Calculated properties

We ran HSE on the H–H complex (Hᵢ–Hᵢ) in polar orthorhombic HfO₂ (Pca2₁, #29) (charge +1, spin 1/2, about C1 symmetry, nucleus: O with 1 H at 1.04 Å and 3 Hf at 2.11 to 2.32 Å, 1.04 Å from the atom with the most spin) (remark: this charge is never the stable one; the electron may be partly the host's own) and found that its principal ¹⁷O hyperfine value (smallest in size) is -92.8 MHz, its principal ¹⁷O hyperfine value (middle in size) is -93.3 MHz, its principal ¹⁷O hyperfine value (largest in size) is -140 MHz and its core-polarization part of the isotropic ¹⁷O hyperfine coupling is 11.6 MHz.